According to r2SCAN+rVV10 shifted to the HSE06 gap, sodium thallium chloride (NaTlCl4) (space group I4_1/a) has an onset of direct absorption at 1 per μm of 3.36 eV, a theoretical onset above band gap of 0.02 eV, an onset of direct absorption at 10 per μm of 3.82 eV, a direct absorption at 589 nm of 0.00 per μm and an efficiency of an ideal solar cell 0.5 μm thick by direct absorption of 1.9 %.

At the r²SCAN level, intermetallic TiTaFe2 (space group Fm-3m) shows an interband ε2 (3 eV) of 21 and an interband ε2 (5 eV) of 14.

At the r²SCAN level, CsSb(AsO4)2 (space group P-3) shows an electron mass (in the ab plane) of 0.56 m_e and an electron mass (along c) of 1.2 m_e.

At the r²SCAN level, barium calcium americium oxide (Ba2CaAmO6) (space group P2_1/c) shows an electrons per atom (filled shells, Ba 5p) of 5.9, a band centre from the valence band top (filled shells, Ba 5p) of -11.23 eV, an electrons per atom (filled shells, Am 6d) of 1.7, a band centre from the valence band top (filled shells, Am 6d) of -3.27 eV, an electrons per atom (filled shells, Am 5f) of 5.8 and a band centre from the valence band top (filled shells, Am 5f) of -1.80 eV.

At the r²SCAN level, platinum gold silicide (Pt5AuSi) (space group P4/mmm) shows a volume of 15.7 Å³/atom.

At the HSE06 level, sodium lithium ruthenium fluoride (NaLi2RuF6) (space group R3) shows a sizes of the largest moments within atomic spheres (Ru) of 0.66 μB.

At the r²SCAN level, barium scandium rhodium oxide (Ba2ScRhO6) (space group Fm-3m) shows an electrons per atom (filled shells, Ba 5p) of 5.9, a band centre from the Fermi level (filled shells, Ba 5p) of -11.00 eV, an electrons per atom (filled shells, Sc 3d) of 1.3, a band centre from the Fermi level (filled shells, Sc 3d) of -3.31 eV, an electrons per atom (filled shells, Rh 4d) of 6.7 and a band centre from the Fermi level (filled shells, Rh 4d) of -4.36 eV.

According to r²SCAN, Na6PoO5 (space group I4mm) has a theoretical least direct gap with spin-orbit coupling of 2.10 eV.